Computed values

C2 Cr3 N3 Ta2 (P3m1), -1.5% equibiaxial strain in (0001)
functional: PBEsol+DMFT
largest paramagnetic-state d-shell local moment at long times: 0.286 μ_B
highest instantaneous on-site magnetic moment of the d electrons: 1.905 μ_B
quasiparticle mass enhancement factor m*/mb: 1.257

Co2 Se3 (P21/m)
functional: PBEsol+DMFT
largest paramagnetic-state d-shell local moment at long times: 0.162 μ_B
highest instantaneous on-site magnetic moment of the d electrons: 1.368 μ_B
quasiparticle mass enhancement factor m*/mb: 1.281

C1 Fe1 Ga1 La2 (P4/mmm), in the Sc2FeGaC lattice
functional: PBEsol+DMFT
largest paramagnetic-state d-shell local moment at long times: 0.436 μ_B
highest instantaneous on-site magnetic moment of the d electrons: 1.795 μ_B
quasiparticle mass enhancement factor m*/mb: 1.349

Ag1 Al5 Mo1 Nb1 (Pmm2)
functional: PBEsol+DMFT
largest paramagnetic-state d-shell local moment at long times: 0.140 μ_B
highest instantaneous on-site magnetic moment of the d electrons: 1.729 μ_B
quasiparticle mass enhancement factor m*/mb: 1.105

Co1 Cu3 (Pmmn)
functional: PBEsol+DMFT
remark: not the ground state
largest paramagnetic-state d-shell local moment at long times: 1.112 μ_B
highest instantaneous on-site magnetic moment of the d electrons: 1.624 μ_B
quasiparticle mass enhancement factor m*/mb: 3.126

Cl1 Cu1 I1 (P-1), uniaxial strain ε = +1.5% along [100]
functional: PBEsol+DMFT
largest paramagnetic-state d-shell local moment at long times: 0.015 μ_B
highest instantaneous on-site magnetic moment of the d electrons: 0.303 μ_B
quasiparticle mass enhancement factor m*/mb: 1.003

Ca1 O6 Rh2 (P-31m)
functional: PBEsol+DMFT
largest paramagnetic-state d-shell local moment at long times: 0.543 μ_B
highest instantaneous on-site magnetic moment of the d electrons: 1.568 μ_B
quasiparticle mass enhancement factor m*/mb: 1.390

Nb3MnFe2 (P4/mmm)
functional: PBEsol+DMFT
largest paramagnetic-state d-shell local moment at long times: 0.962 μ_B
highest instantaneous on-site magnetic moment of the d electrons: 1.932 μ_B
quasiparticle mass enhancement factor m*/mb: 2.330

Al2 Fe3 Mn1 (Cmmm), under 4 GPa pressure
functional: PBEsol+DMFT
largest paramagnetic-state d-shell local moment at long times: 1.892 μ_B
highest instantaneous on-site magnetic moment of the d electrons: 2.566 μ_B
quasiparticle mass enhancement factor m*/mb: 2.859

Ca2 O6 Rh1 Zn1 (C2/m), under 10 GPa pressure
functional: PBEsol+DMFT
largest paramagnetic-state d-shell local moment at long times: 1.495 μ_B
highest instantaneous on-site magnetic moment of the d electrons: 2.035 μ_B

In4CuO7 (C2/m), on the lattice of Y4CuO7
functional: PBEsol+DMFT
largest paramagnetic-state d-shell local moment at long times: 0.729 μ_B
highest instantaneous on-site magnetic moment of the d electrons: 0.908 μ_B

Ag3 Ni2 Y3 (P-62m)
functional: PBEsol+DMFT
largest paramagnetic-state d-shell local moment at long times: 0.031 μ_B
highest instantaneous on-site magnetic moment of the d electrons: 0.982 μ_B
quasiparticle mass enhancement factor m*/mb: 1.055

body-centered cubic Mo
functional: PBEsol+DMFT
largest paramagnetic-state d-shell local moment at long times: 0.093 μ_B
highest instantaneous on-site magnetic moment of the d electrons: 1.751 μ_B
quasiparticle mass enhancement factor m*/mb: 1.101

Ge1 Ni2 (P-62m)
functional: PBEsol+DMFT
largest paramagnetic-state d-shell local moment at long times: 0.043 μ_B
highest instantaneous on-site magnetic moment of the d electrons: 0.982 μ_B
quasiparticle mass enhancement factor m*/mb: 1.303

Ca1 Co3 Nb1 Ta1 (I4/mmm)
functional: PBEsol+DMFT
largest paramagnetic-state d-shell local moment at long times: 0.721 μ_B
highest instantaneous on-site magnetic moment of the d electrons: 1.742 μ_B
quasiparticle mass enhancement factor m*/mb: 1.698

C4 Hf1 Mo1 Ti2 (C2/m)
functional: PBEsol+DMFT
largest paramagnetic-state d-shell local moment at long times: 0.113 μ_B
highest instantaneous on-site magnetic moment of the d electrons: 1.728 μ_B
quasiparticle mass enhancement factor m*/mb: 1.066

Fe6 Ge1 Sn1 (P4/mmm), in the Fe6GaGe lattice
functional: PBEsol+DMFT
largest paramagnetic-state d-shell local moment at long times: 1.720 μ_B
highest instantaneous on-site magnetic moment of the d electrons: 2.272 μ_B

Nb1 Pt6 Zn1 (P4/mmm)
functional: PBEsol+DMFT
largest paramagnetic-state d-shell local moment at long times: 0.046 μ_B
highest instantaneous on-site magnetic moment of the d electrons: 1.698 μ_B
quasiparticle mass enhancement factor m*/mb: 1.008

B1 Fe3 (Pnma), (010)-plane biaxial strain: +2%, cell clamped out of plane
functional: PBEsol+DMFT
largest paramagnetic-state d-shell local moment at long times: 1.422 μ_B
highest instantaneous on-site magnetic moment of the d electrons: 2.184 μ_B
quasiparticle mass enhancement factor m*/mb: 2.625

O5 Ti4 (I4/m)
functional: PBEsol+DMFT
largest paramagnetic-state d-shell local moment at long times: 0.185 μ_B
highest instantaneous on-site magnetic moment of the d electrons: 1.435 μ_B
quasiparticle mass enhancement factor m*/mb: 1.369

Ca1 La2 O6 Rh1 (R-3), -1.5% equibiaxial strain in (0001)
functional: PBEsol+DMFT
largest paramagnetic-state d-shell local moment at long times: 0.805 μ_B
highest instantaneous on-site magnetic moment of the d electrons: 1.399 μ_B

AgNi (P4/mmm)
functional: PBEsol+DMFT
largest paramagnetic-state d-shell local moment at long times: 0.437 μ_B
highest instantaneous on-site magnetic moment of the d electrons: 0.997 μ_B
quasiparticle mass enhancement factor m*/mb: 2.998

orthorhombic CuGeO3, under +3% shear between [001] and [100]
functional: PBEsol+DMFT
largest paramagnetic-state d-shell local moment at long times: 0.881 μ_B
highest instantaneous on-site magnetic moment of the d electrons: 0.949 μ_B

Ga1 N2 Ni1 Zr4 (P-6m2), (0001)-plane biaxial strain: +1.5%, cell clamped out of plane
functional: PBEsol+DMFT
largest paramagnetic-state d-shell local moment at long times: 0.069 μ_B
highest instantaneous on-site magnetic moment of the d electrons: 1.033 μ_B
quasiparticle mass enhancement factor m*/mb: 1.048

Mn3 Sn1 (Pm-3m)
functional: PBEsol+DMFT
remark: not the ground state
largest paramagnetic-state d-shell local moment at long times: 3.499 μ_B
highest instantaneous on-site magnetic moment of the d electrons: 3.655 μ_B

S4 Se2 V3 (P3m1)
functional: PBEsol+DMFT
largest paramagnetic-state d-shell local moment at long times: 0.589 μ_B
highest instantaneous on-site magnetic moment of the d electrons: 1.877 μ_B
quasiparticle mass enhancement factor m*/mb: 1.649

Co3 Cu2 In1 (C2/m)
functional: PBEsol+DMFT
largest paramagnetic-state d-shell local moment at long times: 1.080 μ_B
highest instantaneous on-site magnetic moment of the d electrons: 1.650 μ_B
quasiparticle mass enhancement factor m*/mb: 3.276

CsMnCl3 (Pm-3m), +3% biaxial strain in the (001) plane
functional: PBEsol+DMFT
largest paramagnetic-state d-shell local moment at long times: 4.857 μ_B
highest instantaneous on-site magnetic moment of the d electrons: 4.871 μ_B

B3 C1 Fe1 Mn3 (Pm)
functional: PBEsol+DMFT
largest paramagnetic-state d-shell local moment at long times: 1.075 μ_B
highest instantaneous on-site magnetic moment of the d electrons: 2.163 μ_B
quasiparticle mass enhancement factor m*/mb: 2.349

Fe3Au5 (Cmmm)
functional: PBEsol+DMFT
largest paramagnetic-state d-shell local moment at long times: 2.793 μ_B
highest instantaneous on-site magnetic moment of the d electrons: 2.881 μ_B

Co1 Pb1 Rh2 (I4/mmm), under +4.5% shear between [001] and [100]
functional: PBEsol+DMFT
largest paramagnetic-state d-shell local moment at long times: 1.848 μ_B
highest instantaneous on-site magnetic moment of the d electrons: 1.983 μ_B

Al2 Co1 Pt2 (I4/mmm), in the Ru2CoAl2 lattice
functional: PBEsol+DMFT
largest paramagnetic-state d-shell local moment at long times: 1.584 μ_B
highest instantaneous on-site magnetic moment of the d electrons: 1.841 μ_B
quasiparticle mass enhancement factor m*/mb: 5.751